Simulation summary

According to DFT-PBEsol, Ag3Ga2AlSeS5 (P1) has a formation energy of -0.57 eV/atom. According to DFT (r2SCAN), PdK2 (P6/mmm) has a bulk elastic modulus of 17 GPa. At the hybrid DFT (HSE06) level, Au2Nb (P6/mmm) (under biaxial strain of +3% in the (0001) plane, other dimensions fixed) shows a calculated band gap E_g of 0.00 eV. According to hybrid DFT (HSE06), InAu2PdNi (P3m1) has a density of states within about 0.4 eV of the Fermi energy of 0.387 states/eV per atom. According to DFT-PBEsol, Sn2CuNiPd4 (Pmmm) (strained +1.5% in shear between [010] and [001]) (remark: without LO-TO splitting) has an ω_max(Γ) of 224 cm-1. As measured, Mg3N2 (cubic, Ia-3) has a formation enthalpy of -461 kJ/mol, or -0.956 eV/atom. At the PET-OMat-S (machine-learned potential) level, Mg3N2 (R-3c) shows a formation energy of -0.74 eV/atom. According to DFT (r2SCAN), tetragonal strontium hafnium oxide has an average volume per atom of 13.6 Å³ per atom. At the DFT (LDA) level, CoRhScGe (F-43m) (P = 15 GPa) shows an average volume per atom of 12.6 Å³ per atom. According to HSEsol+SOC, In4AuLiCa2 (Amm2) (lattice fixed to that of Sr2LiAuIn4) has a density of states within about 0.2 eV of the Fermi energy of 0.292 states/eV per atom. At the DFT (r2SCAN) level, YGe2 (I4_1/amd) (-1% (001) biaxial strain) shows an average volume per atom of 21.4 Å³ per atom. At the HISS level, Ni3CuAl2 (P3m1) shows an average volume per atom of 11.9 Å³ per atom. At the DFT-PBEsol level, Mo2Al2C (P63/mmc) shows an average volume per atom of 14.4 Å³ per atom. According to DFT (r2SCAN), Sr2Cu3O5 (Immm) (+0.75% shear strain between [010] and [001]) has a density of states within about 0.2 eV of the Fermi energy of 0.386 states/eV per atom, a strain energy per atom of 0.169 meV/atom and a shearing stress (τ) of 0.592 GPa. According to TM, NbMo3SSe7 (Pm) has a calculated band gap E_g of 0.00 eV. At the DFT-PBEsol level, hexagonal tungsten monocarbide (uniaxial strain ∥ [11-20]: +3%, transverse dimensions constant) shows a density of states within about 0.2 eV of the Fermi energy of 0.155 states/eV per atom, a Fermi-surface average of v_F of 5.184 10⁵ m/s, a strain energy per atom of 19.18 meV/atom and an applied uniaxial stress (σ > 0 for tension) of 19.54 GPa. At the SevenNet-0 (machine-learned potential) level, Co8RhIr (P3m1) shows an average volume per atom of 11.7 Å³ per atom. According to PET-MAD-S 1.6+D3(BJ) (machine-learned potential), BaSnF6 (barium hexafluorostannate) (Fm-3m) (-0.8% (111) biaxial strain) has an average volume per atom of 23.8 Å³ per atom. According to DFT-PBEsol, AlTi2SmN (P4/mmm) (P = 4.5 GPa) has a net magnetization of 1.19 μ_B/atom. At the DFT-PBEsol level, NaRb2SbO4 (I-4) shows a VRH shear modulus G of 8.42 GPa, a VRH-averaged elastic modulus E of 23.17 GPa, an elastic stiffness constant C11 of 69.97 GPa, an elastic stiffness constant C12 of 17.74 GPa and an elastic stiffness constant C13 of 27.92 GPa. According to PET-OMat-S (machine-learned potential), In4Cu4La3 (I-43m) (remark: without LO-TO splitting) has an ω_max(Γ) of 251 cm-1. At the MS-PBEl level, ordered AlSe0.5S0.5 (P2_1/m) (lattice fixed to that of Ga2SeS) shows a directionally averaged hole effective mass (harmonic mean) of 0.596 mₑ. According to r²SCAN+D3(BJ), P2S2Se (R-3m) has an effective mass of electrons of 0.16 mₑ. According to TASK, Pt2LaSbAs (P4/nmm) has a density of states within about 0.2 eV of the Fermi energy of 0.277 states/eV per atom. At the DFT-PBEsol level, Pb4HgS3Se2 (I4/mmm) shows a VRH shear modulus G of 23.51 GPa, a VRH-averaged elastic modulus E of 60.67 GPa, an elastic stiffness constant C11 of 78.07 GPa, an elastic stiffness constant C12 of 44.58 GPa, an elastic stiffness constant C13 of 16.88 GPa and an elastic stiffness constant C33 of 121.7 GPa.